DFT results

Ag2HgSiSe3Te (Cm, monoclinic)
functional: HSE06
E_f: -0.32 eV atom⁻¹

Au2PbSb (P4/mmm, tetragonal)
functional: PBEsol+D3(BJ)
volume per atom: 22.7 Å³/atom

ordered Tl2Cd0.5Hg0.5SiS4 (P-42m, tetragonal)
functional: LDA
calculated lowest direct band-gap energy E_dir: 0.984 eV

uranium monoantimonide (Fm-3m, cubic)
functional: PBEsol
magnetic moment per atom: 1.31 μ_B/atom

NiAu2 (C2/m, monoclinic), under 4 GPa pressure
functional: HSE06
density of states N(E) averaged over approximately E_F ± 0.2 eV: 0.249 states/eV per atom
spin polarisation near the Fermi level: -16.58 %
largest atomic spin magnetic moment: 0.949 Bohr magnetons

AsSeF (P63mc, hexagonal)
functional: PBEsol
B_0: 28 GPa

C6H6Cl2N2O (P-1, triclinic)
functional: r2SCAN+D3(BJ)
calculated energy gap: 3.20 eV

Mo2VTe6 (C2/m, monoclinic)
functional: r2SCAN+rVV10
magnetic moment per atom: 0.22 μ_B/atom

CoPtFe6 (P-6m2)
functional: PET-OMat-S (machine-learned potential)
remark: not the ground state
lowest zone-centre optic mode frequency (negative when imaginary): 101.1 1/cm

ordered Mg0.2Cd0.8S0.2Te0.8 (I-4m2, tetragonal)
functional: PBEsol
Debye characteristic temperature from elastic data: 170.7 K

PbSn2ZnTe4 (P2/m, monoclinic)
functional: r2SCAN
ρ: 6.893 g cm⁻³
average nearest-neighbor distance ⟨d_NN⟩: 3.061 Å
lattice parameter a: 7.617 Å
cell length b: 4.439 Å
c-axis lattice parameter: 7.703 Å
∠(a, c) of the conventional cell: 109.3 degrees

ScBi2AlGaN5 (Cm, monoclinic)
functional: PET-OMat-S (machine-learned potential)
E_f: -0.30 eV atom⁻¹

Pd6AgAl2 (Fmmm, orthorhombic)
functional: PBEsol
volume per atom: 14.5 Å³/atom

La2CoAg (R3m, rhombohedral)
functional: r2SCAN
volume per atom: 27.0 Å³/atom

YAgSSe (P21, monoclinic), under 8 GPa pressure
functional: HSE06
longest Y–neighbour distance in the first coordination sphere: 2.804 Å
relative change in volume ΔV/V_0: -10.16 %

SrPtTeO6 (P312, trigonal)
functional: mBJ
calculated lowest direct band-gap energy E_dir: 3.368 eV

Ni3Fe (Pmmn), -3% biaxial strain in the (001) plane
functional: PBEsol
remark: doubtful: the average over energy may be far from the value at the Fermi level itself, and can even change the other way
density of states N(E) averaged over approximately E_F ± 0.2 eV: 0.781 states/eV per atom

Ba2PtNiO6 (R-3m, rhombohedral), lattice fixed to that of Sr2PtNiO6
functional: PBEsol
average nearest-neighbor distance ⟨d_NN⟩: 2.074 Å
mean Ba-site bond distance (CN = 9): 2.724 Å

Cu8Sn (I4/mmm)
functional: r2SCAN
volume per atom: 12.6 Å³/atom

ordered Sc2MnFeSi1.5Ge0.5 (Pm, monoclinic), (010) in-plane biaxial strain of -3%
functional: HSE12
density of states N(E) averaged over approximately E_F ± 0.4 eV: 0.286 states/eV per atom
spin polarisation near the Fermi level: -38.12 %
largest atomic spin magnetic moment: 4.010 Bohr magnetons

Na2HgGeS4 (I-42m, tetragonal)
functional: vdW-DF
volume per atom: 26.8 Å³/atom

Lu3O (R-3c)
functional: r2SCAN
volume per atom: 21.0 Å³/atom

TiS (P-6m2)
functional: HSE06
density of states N(E) averaged over approximately E_F ± 0.2 eV: 0.092 states/eV per atom

Cu2HgPbSe2Te2 (C2), on the lattice of Cu2HgGeSe2Te2
functional: r2SCAN
density of states N(E) averaged over approximately E_F ± 0.2 eV: 0.147 states/eV per atom

double perovskite Ba2YSbO6, shear strain of +4.5% between the [110] and [001] directions
functional: PET-OMAD-S (machine-learned potential)
strain energy per atom: 6.048 meV per atom
σ_shear: 3.035 GPa

V2RhPt (P4/mmm, tetragonal)
functional: HSE06
volume per atom: 13.5 Å³/atom

Fe2AsTe (P63/mmc, hexagonal)
functional: MS0
E_f: 0.11 eV atom⁻¹

Ba6SSe3Te2 (C2/m, monoclinic), (100) in-plane biaxial strain of -2.4%, no out-of-plane cell relaxation
functional: HSE06
calculated lowest direct band-gap energy E_dir: 2.435 eV
strain energy per atom: 13.92 meV per atom
half-trace of the in-plane stress tensor (compression negative): -2.685 GPa

K2TeI2Br2 (Amm2, orthorhombic)
functional: WC
calculated energy gap: 1.42 eV

Zn2LaAuTe4 (P2/m), at 4 GPa
functional: vdW-DF2
remark: doubtful: the cells may differ in a second way, such as a distortion that only some of them made, so their differences needn't come from the stated change
density of states N(E) averaged over approximately E_F ± 0.2 eV: 0.136 states/eV per atom

BaRa2In3Si3H3 (R3, rhombohedral)
functional: PBEsol
remark: without LO-TO splitting
highest optical phonon frequency at Γ: 980 1/cm

Ir2PtPd (P4/mmm), on the lattice of Ir2PtNi
functional: r2SCAN
density of states N(E) averaged over approximately E_F ± 0.2 eV: 0.990 states/eV per atom
avg. Fermi velocity v_F: 4.584 10⁵ m/s